Computed values

According to WC, CaBe2Ge2-type As2Pt2Sr ((100) biaxial strain, ε∥ = -2.4%, ε⊥ = 0) has an electronic density of states near the Fermi level (within about 0.2 eV) of 0.540 states/eV per atom.
According to r²SCAN+D3(BJ), β-Sn ((110) biaxial strain, ε∥ = +1%, ε⊥ = 0) has an electronic density of states near the Fermi level (within about 0.2 eV) of 0.445 states/eV per atom and an avg. Fermi velocity vF of 13.31 10⁵ m/s.
According to rSCAN, NbRu2 [Fd-3m] has an electronic density of states near the Fermi level (within about 0.2 eV) of 1.194 states/eV per atom.
According to PBE, ZrTa3Si4 [Pmm2] has an electronic density of states near the Fermi level (within about 0.2 eV) of 0.446 states/eV per atom.
At the PBE level, Al3Co2CuW2 [Pmmm] (biaxially strained by -0.75% in the (100) plane) shows an electronic density of states near the Fermi level (within about 0.2 eV) of 0.760 states/eV per atom, a strain energy of 0.683 meV per atom and an average in-plane normal stress (+ tensile, − compressive) of -1.228 GPa.
At the r2SCAN level, Ti3Co2NiSi3 [Amm2] shows an electronic density of states near the Fermi level (within about 0.2 eV) of 0.669 states/eV per atom.
At the PBE level, Ge6Ta2W [C222] (-4.5% uniaxial strain parallel to [100]) shows an electronic density of states near the Fermi level (within about 0.2 eV) of 0.322 states/eV per atom, a strain energy of 28.79 meV per atom and a σ (uniaxial, tension positive) of -13.05 GPa.
According to PBEsol, Co2FeNi [P4/mmm] has an electronic density of states near the Fermi level (within about 0.2 eV) of 0.929 states/eV per atom, an avg. Fermi velocity vF of 3.259 10⁵ m/s, an electron spin polarization in an energy window around EF of -56.32 %, a largest on-site spin moment of 2.602 Bohr magnetons, an intraband plasma frequency ωp (isotropic average) of 6.231 eV and a ħω_p,ab of 6.177 eV.
At the WC level, AlAs2In [P4/mmm] shows an electronic density of states near the Fermi level (within about 0.2 eV) of 0.503 states/eV per atom and an avg. Fermi velocity vF of 6.811 10⁵ m/s.
According to LDA, N3NbV2 [P-6] has an electronic density of states near the Fermi level (within about 0.2 eV) of 0.275 states/eV per atom.
At the PBEsol level, N5Nb3Ta2 [P-6m2] (biaxially strained by +1.2% in the (0001) plane) (remark: doubtful) shows an electronic density of states near the Fermi level (within about 0.2 eV) of 0.091 states/eV per atom.
According to rSCAN, CsCl-type AlPd has an electronic density of states near the Fermi level (within about 0.2 eV) of 0.304 states/eV per atom and an avg. Fermi velocity vF of 10.98 10⁵ m/s.
According to LDA (VWN), PdGeAs [F-43m] has an electronic density of states near the Fermi level (within about 0.2 eV) of 0.533 states/eV per atom and an avg. Fermi velocity vF of 7.280 10⁵ m/s.
According to PBE, MgVHg6 [P-6m2] has an electronic density of states near the Fermi level (within about 0.2 eV) of 0.649 states/eV per atom, an electron spin polarization in an energy window around EF of 39.86 % and a largest on-site spin moment of 2.863 Bohr magnetons.
At the PBEsol level, TaW [Cmmm] (-1.5% uniaxial strain parallel to [010]) shows an electronic density of states near the Fermi level (within about 0.2 eV) of 0.750 states/eV per atom, an avg. Fermi velocity vF of 6.414 10⁵ m/s, a strain energy of 2.731 meV per atom and a σ (uniaxial, tension positive) of -3.310 GPa.
At the PBEsol+D3 level, a sheet of CuSn3O4 (+6% uniaxial strain in its plane, at right angles to a shortest lattice vector, other dimensions held) shows an electronic density of states near the Fermi level (within about 0.2 eV) of 0.338 states/eV per atom and a largest on-site spin moment of 0.001 Bohr magnetons.